[MGGAC] BaPbTe2 [R3m, No. 160]: harmonic mean of the directional hole effective masses = 1.251 m_e
[LDA (VWN)] cubic perovskite CsHgF3 [Pm-3m, No. 221], -3.6% isotropic strain within the (111) plane (remark: doubtful): harmonic mean of the directional hole effective masses = 0.777 m_e
[optB86b-vdW] BiInSb2Se6 [Cm, No. 8] (remark: doubtful): harmonic mean of the directional hole effective masses = 0.387 m_e
[SCAN+rVV10] Rb2BeO2 [I4/mmm, No. 139]: harmonic mean of the directional hole effective masses = 2.195 m_e